{"formula": "bare Ni(111)", "case": "ordered monolayer of the thiol C6H6S (R-SH → RS* + ½ H2, R = phenyl)", "xc": "rev-vdW-DF2", "remark": "not checked against measurements; a small difference, which magnifies errors; at one density or more, a ring has leant over, and binds through its carbons", "incremental reaction energy per added molecule (3.21 → 3.85 nm⁻², negative if exothermic) [eV]": -1.6, "incremental reaction energy per added molecule (3.85 → 4.81 nm⁻², negative if exothermic) [eV]": -1.5}
{"formula": "reaction Ti(N(CH3)2)2Cl2* → Ti(N(CH3)2)2Cl* + Cl* on Al-terminated γ-TiAl(110) precovered with 6.6 H per nm²", "case": "in-plane cell area 1.37 nm²", "xc": "harmonic transition-state theory on r2SCAN+rVV10//rev-vdW-DF2", "remark": "the same calculation in rev-vdW-DF2 missed its lab check on clean surfaces' barriers; the energy of spin polarization is rev-vdW-DF2's; the layer rearranges into a lower form than its reference; counts from the reactant's rearranged layer; the slab's lower magnetic state isn't used; may be too fast, as any rise to the separated fragments isn't counted", "lg(k_fwd/s⁻¹) at 200 °C": 6.5, "lg(k_fwd/s⁻¹) at 300 °C": 7.7, "lg(k_fwd/s⁻¹) at 400 °C": 8.6}
{"formula": "bare siloxane-terminated α-quartz SiO2(0001)", "case": "reaction ZrCp(NMe2)3 → Zr(C5H5)(NMe2)2* + NMe2* (dissociative adsorption), in-plane supercell area of 1.44 nm²", "xc": "rev-vdW-DF2//r2SCAN+rVV10", "remark": "r2SCAN+rVV10 missed its lab check on barriers; may be largely strain; the saddle may be that of another motion", "E_act (adsorbed reactants → TS) [eV]": 2.80, "ΔETS (vs. separated reactants) [eV]": 2.17, "overall energy barrier (largest rise from any state to a subsequent one) [eV]": 2.80}
{"formula": "monoclinic HfO2", "case": "tungsten replacing hafnium paired with lanthanum replacing hafnium, lowest-energy configuration for each charge state", "xc": "DD-r2SCAN", "remark": "not checked against measurements", "defect relaxation volume for q = 0 [Å^3]": 8.5}